Q: What does scalar-relativistic LDA give for an isolated pair of neutral Kr atoms (lowest electronic state found, head-on collision, by centre-of-mass energy) (remark: the same calculation in r2SCAN missed its lab check on noble gases' repulsion below 80 eV)?
A: The distance of closest approach r0 at E = 1000 eV is 0.623 Å and the distance of closest approach r0 at E = 3000 eV is 0.4383 Å.

Q: What does scalar-relativistic ωB97M-V give for the isolated neutral Cu–Cu diatomic system (lowest electronic state found, head-on collision, by centre-of-mass energy) (remark: not checked against measurements)?
A: The distance of closest approach r0 at E = 1 eV is 1.692 Å, the distance of closest approach r0 at E = 3 eV is 1.600 Å, the distance of closest approach r0 at E = 10 eV is 1.427 Å, the distance of closest approach r0 at E = 30 eV is 1.222 Å, the distance of closest approach r0 at E = 100 eV is 0.976 Å and the distance of closest approach r0 at E = 300 eV is 0.760 Å.

Task: estimate the scalar-relativistic PBE0 result for an isolated neutral Li–Sc atom pair (lowest electronic state found, head-on collision, by centre-of-mass energy) (remark: not checked against measurements).
Answer: distance of closest approach r0 at E = 1000 eV 0.2512 Å and distance of closest approach r0 at E = 3000 eV 0.1353 Å

Task: estimate the scalar-relativistic MP2 result for an isolated neutral F–V atom pair (lowest electronic state found, head-on collision, by centre-of-mass energy) (remark: not checked against measurements).
Answer: distance of closest approach r0 at E = 1000 eV 0.383 Å